DFT results

SrTe, (110) film, about 9 Å thick, with Pb for the outermost Sr
functional: DFT (PBEsol)
calculated Eg: 0.76 eV

monoclinic AgInI4 [P2/m], free-standing 2D crystal, 1-layer
functional: HSE06@PBE
calculated Eg: 1.63 eV